bare Ru(0001) surface, reaction nPrCOOH → C4H7O2* + H* (by O-H scission; nPrCOOH = butanoic acid), 1.01 nm² periodic slab model by r2SCAN+rVV10 -> Bader charge of the reacting Ru atom at the transition state 0.05 e, Bader charge of the reacting O atom at the transition state -1.15 e, Bader charge of the reacting H atom at the transition state 0.20 e